Computed values

Na3Mn2Cl8 [P-1] by r2SCAN+U+rVV10 => density 2.58 g cm⁻³, E_compound − E_competing phases 16 meV/atom, total DOS at the Fermi energy 0.34 per eV per atom